transition-state theory on r²SCAN+rVV10 run on non-crystalline Ta₂O₅ with 4.7 surface OH groups per square nanometer, reaction Ru(tmm)(CO)3 → Ru(tmm)(CO)2* + CO (Ru(tmm)(CO)3 = tricarbonyl(trimethylenemethane)ruthenium) at a full inhibitor layer of bis(dimethylamino)dimethylsilane (bound by SiMe2(NMe2)2 + H* → SiC4H12N* + C2H7N; 3.1 per nm²), 1.27 nm² slab cell, gas phase at 10 Pa (remark: not checked against measurements; from a constrained structure, not a true saddle; one patch of a glass that a learned potential made; the slab has a lower form; with estimated vibrations) finished: log10 of the prefactor of the reaction from the adsorbed state in s⁻¹ (250 °C) = 12.8, log10 of the rate constant of the reaction from the adsorbed state in s⁻¹ (250 °C) = -28.3
r²SCAN+rVV10 run on Ca-doped antipolar orthorhombic Pbca Hf₀.₅Zr₀.₅O₂ with 3.12% Ca on the cation sites and 1.56% charge-compensating O vacancies on the O sites, coherent with the (111) plane of the polar phase at +2% biaxial strain, in its own most stable orientation, one SQS supercell (Zr₁₆Hf₁₅CaO₆₃) finished: effective coordination number of O = 3.4, mean bond length of O = 2.152 Å
r²SCAN+rVV10 run on bare copper(111), MoCl5 adsorbed on a full inhibitor layer of pyridine (bound by pyridine → C5H4N* + ½ H2; 4.7 per nm²), 1.48 nm² supercell (remark: not checked against measurements; the adsorbed precursor is ionized, so this holds only at about one per cell) finished: molecular adsorption energy (negative if bound) = -2.52 eV
scalar-relativistic ωB97M-V run on isolated system of one neutral carbon atom and one neutral bismuth atom, state: lowest found, energy reference: free atoms (remark: not checked against measurements; lacks spin-orbit coupling, which matters here) finished: interaction energy (1.4 Å apart) = 7.765 eV, interaction energy (1.5 Å apart) = 3.123 eV, interaction energy (1.6 Å apart) = 0.250 eV, interaction energy (1.8 Å apart) = -2.276 eV, interaction energy (2 Å apart) = -2.665 eV